Crystal & System & Method & Remark & Result \\
\hline
Si$_{32}$P$_4$O$_{74}$ supercell representing PSG with Si/P = 8 & reaction P-O + HBr → P-Br + H-O of one molecule with one P-O bond, pre-reactive complex at a 1.54 Å bond chosen as representative, in a 157° P–O–Si bridge, with 4 O on the attacked P and 1 P + 1 Si on the leaving O & r²SCAN+rVV10 & the glass is a bond-switching model & distance of the departing oxygen atom from the attacked phosphorus atom 1.54 angstrom; P···Br separation of the attacked centre and the guest molecule's Br 3.99 angstrom; separation of the migrating hydrogen from the molecule-derived bromine 1.43 angstrom; d(O_leaving–H_transferred) 2.54 angstrom \\
BPSG with an atomic ratio B:P:Si = 3:2:14 (modeled as Si$_{28}$B$_6$P$_4$O$_{75}$) & reaction P-O + CH3OH → P-OCH3 + H-O of one molecule with one P-O bond, single reactive P–O bond (1.58 Å, chosen for low TS energy), attacked P coordinated to 4 O, leaving O coordinated to 1 P and 1 Si, making 137° with the bond, molecule sitting beside it before reacting & r²SCAN+rVV10 & the glass is a bond-switching model & distance of the departing oxygen atom from the attacked phosphorus atom 1.58 angstrom; P···O separation of the attacked centre and the guest molecule's O 3.06 angstrom; separation of the migrating hydrogen from the molecule-derived oxygen 0.98 angstrom; d(O_leaving–H_transferred) 4.12 angstrom \\